We ran r2SCAN on Ti substituting for Ru in YRuSi (P4/nmm) (1 in 8) and found that its unit-cell edge length a is 4.186 angstrom, its c-axis length is 6.611 angstrom, its average distance from the dopant site to its 4 nearest neighbors is 2.555 angstrom and its volumetric strain based on volume per atom is 0.637 %.
We ran r2SCAN on S at the Te position (STe) in palladium ditelluride (#205) (1 in 16) and found that its unit-cell edge length a is 6.618 angstrom, its average distance from the dopant site to its 4 nearest neighbors is 2.653 angstrom and its volumetric strain based on volume per atom is -1.583 %.
We ran r2SCAN on Co$_{5}$Ni$_{2}$ (#12) and found that its unit-cell edge length a is 7.764 angstrom, its b is 3.534 angstrom, its c-axis length is 5.502 angstrom, its ρ$_{calc}$ is 9.167 g/cm3, its mean nearest-neighbor separation is 2.446 angstrom and its angle β between the conventional lattice vectors a and c is 98.62 degrees.
We ran r2SCAN on Ti at the vanadium position (Ti$_{\mathrm{V}}$) (site 6 of 6) in MgV$_{2}$O$_{4}$ (#156) (1 in 12) and found that its unit-cell edge length a is 5.942 angstrom, its c-axis length is 14.58 angstrom, its average distance from the dopant site to its 4 nearest neighbors is 1.854 angstrom and its volumetric strain based on volume per atom is 0.456 %.